Relaxed structures from a DFT study of an O vacancy near the interface of amorphous Y2O3 on amorphous SiO2

They can include metastable forms and reference structures, such as a clean host or a free molecule. Learned potentials proposed many of the starting structures, and made any amorphous part.

A periodic cell (O129Si35Y40, charge +1, net moment 1 μB), relaxed in r2SCAN:
204
Lattice="11 0 0 0 11 0 0 0 24.2653" pbc="T T T"
Si 1.298 5.95 0.123
O 10.871 5.248 0.442
Y 9.126 6.659 0.356
Y 7.336 9.616 0.421
O 10.43 2.274 0.534
Si 4.309 0.853 0.618
O 1.254 7.468 0.726
O 6.989 7.517 0.659
O 5.717 0.217 1.02
O 8.768 0.23 0.979
O 2.515 5.282 0.982
Y 5.133 6.644 1.127
O 5.557 4.537 1.221
O 9.193 8.544 1.391
O 7.977 3.018 1.673
O 3.852 8.353 1.704
O 3.342 1.508 1.775
O 0.845 0.036 1.872
Y 3.769 3.692 2.024
Y 10.133 3.939 2.234
O 8.691 5.781 2.273
Y 7.17 1.034 2.626
O 6.904 9.631 2.615
Y 10.195 9.934 2.722
Y 2.134 7.046 2.8
Y 7.681 7.669 3.046
O 5.579 2.612 3.098
Y 6.961 4.372 3.173
O 5.925 6.404 3.273
Y 1.903 1.001 3.473
O 0.517 2.79 3.544
O 3.349 5.119 3.636
O 0.549 5.66 3.712
O 0.78 8.582 3.746
Y 4.839 9.386 3.666
O 8.937 0.468 3.917
O 8.84 3.806 4.353
O 9.082 8.684 4.377
O 6.116 0.302 4.519
O 3.413 7.855 4.482
O 3.336 10.694 4.508
O 2.974 2.481 4.911
Y 10.464 7.105 4.903
Y 1.71 4.294 5.008
Y 9.991 2.021 5.087
Y 4.625 6.11 5.147
Y 5.111 2.114 5.177
O 0.668 0.316 5.33
O 6.303 8.36 5.258
Y 7.709 10.15 5.322
O 6.029 4.237 5.359
Y 1.994 9.266 5.479
O 9.13 6.255 6.384
O 0.503 2.988 6.543
Y 7.95 4.416 6.493
O 3.013 5.373 6.544
O 8.309 2.126 6.593
O 0.722 7.681 6.601
Y 2.132 1.405 6.735
O 4.363 1.372 7.228
O 4.088 8.237 7.395
Y 6.285 7.968 7.468
O 6.955 10.3 7.48
O 2.094 10.348 7.581
O 6.61 5.86 7.914
Y 2.335 6.923 7.953
Y 9.987 6.642 8.329
O 8.818 9.043 8.342
Y 7.692 1.22 8.429
Y 0.04 10.128 8.399
Y 4.186 10.258 8.523
Y 10.92 3.215 8.646
O 9.058 4.476 8.591
O 0.817 5.316 8.758
O 2.087 2.139 8.944
Y 4.274 2.842 8.857
O 9.876 1.153 8.99
O 0.386 8.196 9.191
O 6.488 2.915 9.259
O 5.758 8.775 9.538
Y 7.198 4.938 9.796
O 4.561 1.08 10.028
O 8.583 6.904 10.261
O 2.68 7.022 10.275
Y 7.701 9.102 10.392
O 3.157 9.761 10.432
O 0.669 10.689 10.419
O 7.684 0.255 10.523
O 3.589 4.149 10.619
Y 1.605 5.205 10.76
Y 2.503 0.849 10.966
O 0.155 3.373 10.95
O 5.468 5.995 11.061
Y 1.213 8.617 11.134
Y 9.838 0.754 11.189
Y 4.483 8.036 11.198
O 10.927 6.505 11.505
Y 6.107 1.541 11.606
Si 9.333 6.409 11.634
O 9.708 9.467 11.641
Si 4.651 4.751 11.728
O 8.672 4.912 11.788
O 8.267 2.309 12.108
O 5.708 3.611 12.072
O 6.359 9.081 12.394
O 0.732 1.447 12.512
Si 0.42 3.011 12.524
O 4.053 1.039 12.718
O 2.945 8.353 12.827
Si 8.656 3.658 12.878
O 1.648 4.007 12.95
O 8.823 7.34 12.885
O 3.7 5.389 12.964
Si 9.485 8.816 13.104
O 10.168 3.471 13.432
O 10.979 8.595 13.718
Si 6.832 9.716 13.813
O 6.186 0.256 13.898
Si 2.405 5.1 13.912
O 8.48 9.822 13.876
Si 4.527 0.479 14.14
O 7.753 4.142 14.097
O 1.365 6.344 14.096
Si 3.371 8.575 14.357
O 4.025 10.017 14.537
Si 0.802 7.696 14.822
O 4.396 7.43 14.909
O 6.494 8.888 15.156
O 6.788 6.297 15.289
O 2.06 8.557 15.312
O 4.108 1.4 15.396
O 2.703 4.524 15.378
Si 7.359 4.81 15.499
Si 5.822 7.516 15.693
O 0.139 4.065 15.987
O 6.174 3.907 16.099
O 10.867 7.465 16.098
Si 1.674 3.979 16.515
O 8.658 4.82 16.48
O 1.985 2.408 16.736
Si 3.41 1.641 16.857
O 9.34 2.288 16.883
Si 9.845 3.817 16.936
O 5.617 7.542 17.312
O 6.852 1.656 17.37
Si 5.958 3.031 17.422
O 4.391 2.734 17.564
Si 10.527 7.874 17.628
O 9.012 8.424 17.633
O 4.141 9.6 17.801
Si 8.381 1.517 17.937
O 1.739 4.894 17.86
O 6.768 9.749 18.028
O 8.957 0.027 18.097
Si 5.47 8.83 18.296
O 0.467 8.983 18.343
O 10.344 4.059 18.474
O 10.675 6.558 18.509
Si 8.299 9.608 18.463
Si 3.438 10.91 18.459
O 6.476 3.877 18.705
Si 0.448 5.188 18.832
O 4.539 0.695 19.364
O 8.385 2.211 19.407
O 2.293 10.351 19.477
Si 1.109 9.294 19.808
O 5.452 8.609 19.901
Si 7.245 3.21 19.971
O 8.409 9.261 20.05
O 0.926 5.289 20.361
O 1.508 7.898 20.567
Si 5.024 1.21 20.805
O 6.153 2.37 20.818
O 0.045 10.051 20.782
O 7.89 4.375 20.862
O 3.356 6.06 20.987
Si 1.788 6.402 21.174
O 8.44 6.921 21.373
Si 5.399 9.301 21.393
O 5.944 6.047 21.522
Si 8.252 8.524 21.457
O 5.685 10.909 21.475
O 3.75 1.846 21.571
Si 7.492 5.649 21.767
Si 4.458 5.82 22.148
O 4.074 8.942 22.124
O 6.823 8.843 22.181
Si 10.689 10.058 22.369
O 4.454 4.226 22.568
O 9.367 9.051 22.551
O 1.424 6.26 22.75
Si 3.68 2.825 22.862
O 10.249 0.51 22.981
O 0.988 9.761 23.233
O 8.048 1.864 23.305
O 7.787 5.263 23.305
O 4.175 6.708 23.442
O 2.274 2.805 23.565
Y 2.862 8.735 23.898
O 4.775 2.193 23.976
Si 9.291 1.336 24.137
Y 6.834 3.4 24.089
O 3.311 10.912 24.073
Y 1.236 0.946 24.244

A periodic cell (O129Si35Y40, charge +1, net moment 1 μB), relaxed in r2SCAN:
204
Lattice="11 0 0 0 11 0 0 0 24.2653" pbc="T T T"
Y 1.189 0.994 0.004
Si 1.25 5.948 0.15
O 10.394 2.32 0.546
O 10.811 5.285 0.491
Y 9.069 6.707 0.457
Y 7.302 9.656 0.456
Si 4.266 0.915 0.6
O 6.958 7.549 0.617
O 1.234 7.482 0.708
O 5.693 0.315 0.982
O 8.717 0.292 0.976
O 2.461 5.274 1.006
O 5.504 4.598 1.243
Y 5.114 6.706 1.16
O 9.137 8.607 1.457
O 3.289 1.573 1.745
O 7.945 3.091 1.698
O 3.803 8.404 1.7
O 0.809 0.067 1.882
Y 3.742 3.746 2.111
Y 10.098 3.99 2.3
O 8.65 5.869 2.384
Y 7.127 1.088 2.631
O 6.804 9.666 2.574
Y 2.086 7.065 2.815
Y 10.154 9.996 2.785
O 5.55 2.679 3.102
Y 6.927 4.447 3.216
Y 7.618 7.769 3.164
O 5.871 6.468 3.297
Y 1.873 1.054 3.473
O 0.469 2.816 3.559
O 3.302 5.193 3.673
O 0.496 5.685 3.737
O 0.714 8.591 3.721
Y 4.793 9.44 3.684
O 8.866 0.523 3.916
O 8.809 3.822 4.379
O 6.046 0.35 4.475
O 3.359 7.909 4.479
O 9.033 8.798 4.464
O 3.287 10.742 4.513
O 2.951 2.534 4.876
Y 10.394 7.152 4.911
Y 1.67 4.328 5.044
Y 9.956 2.023 5.104
Y 5.091 2.179 5.19
Y 4.571 6.198 5.212
O 6.316 8.425 5.225
O 0.623 0.323 5.282
O 6.002 4.304 5.374
Y 1.922 9.307 5.445
Y 7.612 10.3 5.428
O 9.058 6.283 6.379
O 8.188 2.024 6.533
O 0.479 2.975 6.543
Y 7.936 4.417 6.509
O 2.96 5.41 6.542
O 0.658 7.75 6.601
Y 2.126 1.394 6.74
O 4.321 1.472 7.185
O 4.199 8.13 7.367
Y 6.429 7.954 7.451
O 2.136 10.325 7.529
O 6.6 10.41 7.48
O 6.632 5.813 7.951
Y 2.346 6.976 7.98
Y 9.986 6.7 8.322
Y 0.03 9.973 8.347
Y 7.636 1.149 8.42
O 8.948 8.847 8.365
Y 4.353 10.227 8.397
Y 10.919 3.197 8.643
O 9.062 4.429 8.554
O 0.839 5.284 8.749
O 9.887 1.09 8.924
O 2.113 2.149 8.942
Y 4.287 2.843 8.861
O 0.576 8.094 9.179
O 6.511 2.861 9.391
O 5.877 8.66 9.522
Y 7.258 4.917 9.813
O 4.607 1.024 9.946
O 8.667 6.816 10.312
O 2.784 6.929 10.281
Y 7.841 9.025 10.303
O 3.249 9.679 10.366
O 0.708 10.613 10.354
O 7.745 0.19 10.502
O 3.646 4.065 10.686
Y 1.661 5.137 10.714
Y 2.556 0.752 10.861
O 0.175 3.308 10.948
Y 9.896 0.702 11.112
O 5.54 5.896 11.121
Y 4.582 7.979 11.148
Y 1.322 8.566 11.106
Y 6.164 1.533 11.514
O 0.03 6.447 11.543
O 9.781 9.402 11.629
Si 9.437 6.335 11.669
Si 4.703 4.673 11.797
O 8.784 4.835 11.814
O 8.313 2.246 12.097
O 5.71 3.523 12.234
O 6.431 8.986 12.397
O 0.846 1.368 12.462
Si 0.492 2.921 12.502
O 4.112 0.936 12.651
O 3.023 8.328 12.816
Si 8.745 3.57 12.876
O 8.935 7.265 12.929
O 1.68 3.959 12.952
O 3.743 5.347 13.014
Si 9.565 8.763 13.092
O 10.241 3.317 13.449
O 0.06 8.578 13.724
Si 6.916 9.647 13.784
O 6.257 0.185 13.878
Si 2.43 5.049 13.907
O 8.557 9.758 13.877
Si 4.612 0.393 14.052
O 7.869 4.101 14.105
O 1.4 6.288 14.155
Si 3.428 8.541 14.342
O 4.06 9.994 14.582
Si 0.856 7.672 14.826
O 4.453 7.396 14.896
O 6.56 8.86 15.16
O 4.21 1.385 15.312
O 6.839 6.264 15.3
O 2.129 8.509 15.321
O 2.725 4.441 15.381
Si 7.43 4.784 15.47
Si 5.874 7.493 15.667
O 0.151 3.991 15.999
O 6.246 3.858 16.057
O 10.903 7.474 16.103
Si 1.677 3.957 16.515
O 8.691 4.799 16.504
Si 3.534 1.8 16.679
O 2.042 2.362 16.743
O 9.355 2.252 16.924
Si 9.857 3.781 16.958
O 5.618 7.538 17.29
O 6.88 1.628 17.427
Si 6.065 3.042 17.411
O 4.472 2.758 17.533
Si 10.527 7.853 17.623
O 9.007 8.396 17.637
O 4.148 9.635 17.764
O 1.755 4.849 17.865
Si 8.412 1.494 17.997
O 6.774 9.747 18.026
O 8.978 0.002 18.153
Si 5.487 8.816 18.265
O 0.434 8.975 18.374
O 10.365 4.029 18.489
O 10.701 6.532 18.494
Si 8.304 9.58 18.476
Si 3.43 10.783 18.605
O 6.56 3.914 18.673
Si 0.463 5.163 18.84
O 4.41 0.813 19.305
O 8.406 2.215 19.454
O 2.256 10.281 19.543
O 5.368 8.626 19.863
Si 1.012 9.249 19.867
Si 7.27 3.244 19.981
O 8.384 9.226 20.054
O 0.939 5.255 20.362
O 1.406 7.871 20.622
O 6.109 2.416 20.741
Si 4.972 1.283 20.778
O 10.981 10.07 20.803
O 7.873 4.408 20.889
O 3.334 6.131 20.995
Si 1.754 6.377 21.212
O 5.627 10.934 21.327
O 8.41 6.943 21.423
Si 5.34 9.321 21.366
O 3.708 1.903 21.54
O 5.919 6.077 21.549
Si 8.208 8.541 21.487
Si 7.464 5.669 21.821
O 6.758 8.887 22.148
O 4.008 9 22.093
Si 4.424 5.873 22.17
Si 10.633 10.101 22.404
O 4.384 4.277 22.547
O 9.301 9.105 22.576
Si 3.612 2.879 22.848
O 1.38 6.19 22.766
O 10.205 0.559 22.985
O 0.941 9.792 23.241
O 8.018 1.939 23.296
O 7.756 5.275 23.348
O 2.184 2.834 23.489
O 4.136 6.766 23.456
O 4.713 2.25 23.94
Y 2.827 8.775 23.93
Si 9.248 1.399 24.144
O 3.277 10.959 24.058
Y 6.786 3.436 24.151

A periodic cell (O129Si35Y40, charge +2), relaxed in r2SCAN:
204
Lattice="11 0 0 0 11 0 0 0 24.2653" pbc="T T T"
Y 1.184 1.032 0.011
Si 1.242 5.944 0.159
O 10.822 5.273 0.538
Y 9.059 6.714 0.496
Y 7.316 9.671 0.452
Si 4.28 0.943 0.575
O 10.406 2.331 0.605
O 6.946 7.548 0.572
O 1.171 7.486 0.717
O 5.732 0.375 0.902
O 8.714 0.312 1.015
O 2.533 5.355 0.962
Y 5.082 6.748 1.122
O 5.517 4.668 1.257
O 9.108 8.619 1.49
O 3.273 1.532 1.73
O 7.954 3.126 1.734
O 3.724 8.413 1.714
O 0.855 10.996 1.85
Y 3.765 3.735 2.096
Y 10.103 4.002 2.361
O 8.646 5.911 2.441
O 6.723 9.673 2.544
Y 7.11 1.094 2.632
Y 2.068 7.02 2.847
Y 10.152 10.002 2.806
O 5.544 2.704 3.081
Y 6.917 4.493 3.226
Y 7.581 7.812 3.186
O 5.815 6.528 3.264
Y 1.873 1.027 3.469
O 0.466 2.777 3.569
O 3.29 5.165 3.67
O 0.476 5.632 3.735
O 0.67 8.535 3.711
Y 4.775 9.429 3.742
O 8.85 0.531 3.906
O 8.82 3.834 4.413
O 6.024 0.358 4.472
O 3.319 7.886 4.494
O 9.018 8.821 4.479
O 3.249 10.713 4.555
O 2.958 2.506 4.857
Y 10.331 7.106 4.879
Y 9.958 1.996 5.117
Y 1.68 4.294 5.056
Y 5.099 2.203 5.186
Y 4.558 6.205 5.233
O 6.316 8.439 5.224
O 0.594 0.28 5.254
O 6.007 4.327 5.354
Y 1.855 9.269 5.435
Y 7.607 10.34 5.449
O 8.948 6.338 6.379
O 8.162 1.934 6.511
O 0.503 2.923 6.549
Y 7.935 4.401 6.511
O 2.972 5.374 6.543
O 0.635 7.641 6.575
Y 2.16 1.34 6.723
O 4.346 1.472 7.157
Y 6.528 7.891 7.444
O 4.267 8.045 7.357
O 2.14 10.265 7.509
O 6.614 10.37 7.497
O 6.622 5.741 7.966
Y 2.382 6.947 7.981
Y 10.035 6.677 8.278
Y 7.67 1.1 8.437
O 8.975 8.822 8.377
Y 0.041 9.951 8.359
Y 4.405 10.15 8.369
O 9.101 4.392 8.504
Y 10.961 3.157 8.65
O 0.88 5.245 8.761
O 9.918 1.063 8.943
O 2.159 2.106 8.924
Y 4.325 2.803 8.859
O 0.616 8.057 9.161
O 6.557 2.816 9.418
O 5.941 8.574 9.525
Y 7.304 4.878 9.805
O 4.664 0.961 9.889
O 8.757 6.77 10.27
O 2.831 6.881 10.297
Y 7.888 8.957 10.332
O 3.291 9.613 10.32
O 0.739 10.568 10.347
O 7.803 0.121 10.519
O 3.696 4.008 10.743
Y 1.716 5.089 10.711
Y 2.606 0.69 10.815
O 0.283 3.258 10.96
Y 9.938 0.636 11.138
Y 1.353 8.522 11.099
O 5.591 5.837 11.18
Y 4.622 7.944 11.156
Y 6.21 1.473 11.487
Si 9.509 6.279 11.631
O 0.109 6.404 11.586
O 8.906 4.753 11.697
O 9.874 9.327 11.671
Si 4.774 4.597 11.843
O 8.358 2.199 12.093
O 5.761 3.436 12.286
O 6.446 8.965 12.399
O 4.16 0.829 12.54
O 0.916 1.3 12.473
Si 0.564 2.85 12.511
Si 8.819 3.543 12.816
O 3.024 8.362 12.829
O 8.927 7.184 12.875
O 1.745 3.883 13.028
O 3.85 5.239 13.132
Si 9.597 8.658 13.114
O 10.295 3.256 13.427
O 0.057 8.37 13.789
Si 6.938 9.63 13.782
O 6.269 0.167 13.871
O 8.586 9.678 13.872
Si 4.621 0.413 13.995
O 7.981 4.249 13.978
Si 2.526 4.931 13.973
O 1.54 6.126 14.447
Si 3.409 8.604 14.36
O 4.007 10.081 14.64
O 4.446 7.447 14.87
Si 0.886 7.573 14.942
O 4.208 1.619 15.054
O 6.566 8.869 15.165
O 6.795 6.258 15.299
O 2.122 8.5 15.35
Si 7.486 4.816 15.369
O 2.847 4.103 15.459
Si 5.857 7.512 15.655
O 6.388 3.743 15.866
O 0.125 3.885 15.957
Si 3.574 2.539 16.148
O 10.903 7.403 16.203
O 8.733 4.844 16.425
Si 1.564 3.861 16.625
O 2.118 2.338 16.838
O 9.257 2.248 16.891
Si 9.806 3.753 16.918
Si 6.14 3.079 17.296
O 5.56 7.551 17.265
O 4.529 2.942 17.351
O 6.821 1.614 17.471
Si 10.396 7.811 17.679
O 8.88 8.368 17.667
O 1.662 4.922 17.826
Si 8.364 1.487 18.012
O 6.694 9.781 17.996
O 8.927 -0.001 18.172
Si 5.489 8.753 18.329
O 10.355 3.979 18.442
O 4.024 9.448 18.362
O 6.721 4.043 18.457
O 0.258 8.934 18.451
Si 8.217 9.593 18.497
O 10.526 6.492 18.575
Si 0.374 5.167 18.854
O 4.136 0.818 19.443
O 8.392 2.264 19.442
Si 3.48 10.343 19.611
O 1.908 10.358 19.696
Si 7.294 3.39 19.843
O 5.814 8.439 19.904
Si 0.782 9.236 19.946
O 8.307 9.301 20.105
O 0.917 5.232 20.355
O 5.998 2.678 20.49
Si 5.02 1.423 20.675
O 1.257 7.867 20.695
O 7.886 4.533 20.786
O 10.715 9.992 20.886
O 5.999 0.15 21.05
O 3.284 6.232 20.966
Si 5.602 9.561 21.087
O 3.971 9.671 21.074
Si 1.688 6.378 21.217
O 8.352 7.031 21.492
Si 8.145 8.618 21.547
O 5.892 6.076 21.575
O 3.893 1.966 21.681
Si 7.45 5.706 21.817
Si 4.377 6.015 22.15
O 6.665 9.02 22.217
Si 10.53 10.118 22.489
O 4.244 4.469 22.681
O 9.158 9.177 22.723
O 1.372 6.15 22.777
Si 3.616 2.985 22.913
O 10.19 0.6 23.044
O 0.891 9.802 23.243
O 8.02 1.975 23.339
O 7.779 5.264 23.322
O 4.136 7.146 23.287
O 2.162 2.855 23.485
O 3.346 10.96 23.975
O 4.68 2.396 24.063
Y 2.7 8.813 24.077
Si 9.24 1.435 24.201
Y 6.808 3.473 24.2

A periodic cell (O129Si35Y40), relaxed in r2SCAN:
204
Lattice="11 0 0 0 11 0 0 0 24.2653" pbc="T T T"
Y 1.201 1 -0.002
Si 1.268 5.93 0.14
Y 7.326 9.631 0.44
O 10.85 5.257 0.541
Y 9.072 6.689 0.511
Si 4.298 0.919 0.576
O 10.417 2.302 0.594
O 6.966 7.506 0.628
O 1.195 7.477 0.69
O 5.745 0.341 0.903
O 8.714 0.282 0.983
O 2.557 5.349 0.957
Y 5.091 6.72 1.14
O 5.53 4.639 1.264
O 9.128 8.596 1.492
O 3.299 1.51 1.736
O 7.958 3.12 1.733
O 3.733 8.395 1.681
O 0.862 0.002 1.849
Y 3.775 3.718 2.098
Y 10.102 3.979 2.345
O 8.665 5.88 2.463
O 6.73 9.645 2.529
Y 7.122 1.083 2.616
Y 2.073 7.032 2.833
Y 10.173 9.985 2.799
O 5.539 2.689 3.106
Y 7.589 7.8 3.206
Y 6.928 4.459 3.27
O 5.834 6.492 3.286
Y 1.884 1.026 3.47
O 0.486 2.792 3.545
O 3.288 5.163 3.663
O 0.478 5.642 3.732
O 0.696 8.542 3.716
O 8.881 0.521 3.829
Y 4.808 9.436 3.756
O 6.052 0.352 4.459
O 8.754 3.755 4.468
O 3.335 7.89 4.472
O 9.03 8.82 4.49
O 3.279 10.728 4.56
O 2.943 2.514 4.869
Y 10.347 7.111 4.902
Y 9.962 1.975 5.098
Y 1.665 4.304 5.056
O 0.608 0.285 5.216
Y 5.067 2.154 5.204
Y 4.545 6.195 5.224
O 6.306 8.442 5.217
O 5.966 4.299 5.399
Y 1.883 9.276 5.453
Y 7.669 10.408 5.479
O 8.276 1.492 6.445
O 9.023 6.237 6.37
O 2.946 5.407 6.542
O 0.468 2.945 6.552
O 0.63 7.683 6.58
Y 2.1 1.363 6.744
Y 7.836 4.43 6.652
O 4.264 1.43 7.175
Y 6.416 8.031 7.448
O 4.153 8.153 7.356
O 2.051 10.302 7.514
O 6.494 10.411 7.473
O 6.7 5.934 7.983
Y 2.31 6.982 7.997
Y 9.947 6.703 8.319
Y 7.576 1.111 8.425
O 8.886 8.881 8.356
Y 10.976 10.015 8.39
Y 4.323 10.244 8.389
O 9.095 4.447 8.581
O 6.564 3.092 8.651
Y 10.942 3.204 8.677
Y 4.326 2.85 8.833
O 0.833 5.306 8.763
O 2.123 2.099 8.944
O 9.863 1.133 8.984
O 0.527 8.124 9.18
O 5.841 8.723 9.526
Y 7.219 4.894 9.829
O 4.761 1.093 9.953
O 8.621 6.819 10.302
O 2.739 6.998 10.299
Y 7.804 9.015 10.334
O 3.243 9.757 10.356
O 0.709 10.646 10.377
O 7.715 0.19 10.519
O 3.578 4.15 10.569
Y 1.613 5.201 10.753
Y 2.575 0.796 10.888
O 0.172 3.36 10.962
O 5.497 5.995 11.049
Y 9.888 0.716 11.146
Y 1.284 8.605 11.129
Y 4.55 8.056 11.163
O 10.977 6.496 11.539
Si 4.687 4.717 11.64
O 9.78 9.408 11.622
Y 6.165 1.373 11.691
O 5.814 3.556 11.683
Si 9.389 6.357 11.666
O 8.755 4.85 11.808
O 8.3 2.252 12.063
O 0.832 1.406 12.45
O 6.421 9.041 12.378
Si 0.482 2.96 12.52
O 4.129 0.925 12.656
O 3.008 8.385 12.813
Si 8.711 3.576 12.864
O 8.88 7.295 12.913
O 1.673 3.993 12.953
O 3.806 5.254 12.968
Si 9.555 8.775 13.093
O 10.205 3.341 13.444
O 0.051 8.559 13.706
Si 6.9 9.671 13.792
O 6.26 0.212 13.872
Si 2.483 5.049 13.918
O 8.55 9.791 13.852
O 7.742 4.05 14.038
Si 4.581 0.482 14.148
O 1.454 6.318 14.107
Si 3.435 8.582 14.348
O 4.113 10.006 14.574
Si 0.869 7.671 14.826
O 4.462 7.405 14.851
O 6.591 8.82 15.131
O 4.235 1.529 15.282
O 6.836 6.213 15.28
O 2.132 8.522 15.315
O 2.795 4.5 15.381
Si 7.389 4.708 15.464
Si 5.884 7.457 15.636
O 6.2 3.814 16.048
O 0.248 3.998 15.968
O 10.88 7.517 16.09
O 8.73 4.703 16.389
Si 1.8 3.863 16.512
O 2.101 2.326 16.719
Si 3.478 1.329 16.873
O 9.437 2.195 16.868
Si 9.938 3.729 16.875
O 5.639 7.494 17.256
O 6.93 1.607 17.363
Si 5.959 2.941 17.38
O 4.445 2.568 17.61
Si 10.494 7.827 17.631
O 8.958 8.338 17.726
O 1.814 4.825 17.849
Si 8.443 1.488 17.932
O 6.738 9.722 18.017
O 8.966 10.977 18.144
O 10.388 4.005 18.427
Si 5.559 8.665 18.357
O 0.348 8.954 18.425
O 4.057 9.246 18.434
O 10.736 6.492 18.458
Si 8.271 9.581 18.507
O 6.555 3.881 18.595
Si 0.509 5.115 18.776
O 8.448 2.229 19.389
O 4.407 0.619 19.595
Si 3.567 10.242 19.614
O 1.998 10.343 19.772
Si 7.319 3.28 19.881
O 5.921 8.39 19.943
Si 0.853 9.227 19.931
O 8.354 9.317 20.132
O 0.951 5.219 20.328
O 1.298 7.853 20.699
O 6.196 2.496 20.752
O 7.936 4.46 20.784
Si 5.137 1.302 20.867
O 10.767 9.972 20.871
O 3.325 6.206 20.97
O 4.003 9.502 21.111
Si 1.719 6.35 21.187
Si 5.628 9.433 21.187
O 6.004 0.017 21.428
O 8.425 6.963 21.418
Si 8.201 8.546 21.528
O 5.942 6.015 21.565
O 3.905 1.942 21.691
Si 7.51 5.653 21.778
Si 4.426 5.98 22.138
O 6.731 8.84 22.268
Si 10.564 10.08 22.467
O 4.276 4.443 22.695
O 9.221 9.101 22.709
O 1.408 6.126 22.763
Si 3.639 2.962 22.919
O 10.199 0.559 23.03
O 0.922 9.792 23.244
O 8.047 1.983 23.337
O 7.826 5.262 23.308
O 4.203 7.111 23.283
O 2.192 2.837 23.514
Y 2.743 8.779 24.015
O 3.359 10.938 23.979
O 4.708 2.369 24.068
Si 9.256 1.404 24.181
Y 6.827 3.479 24.178
